First-principles data

When MoOF4 adsorbed on a full inhibitor layer of acetic acid (bound by AcOH + OH* → C2H3O2* + H2O; 5.4 per nm²), less one molecule per cell, on amorphous Al2O3 with 7.2 OH per nm² (1.11 nm² cell) is calculated with r²SCAN+rVV10 (remark: a better pose may have been missed; one patch of a glass that a learned potential made; the reference layer relaxed to a lower form; the slab has a lower form), the nearest-neighbor distance from the molecule's Mo to inhibitor O is 2.27 angstrom, the h(Mo) of the precursor above the uppermost heavy atom of the unperturbed layer is 0.7 angstrom and the adsorbate net charge from Bader analysis is -0.11 e.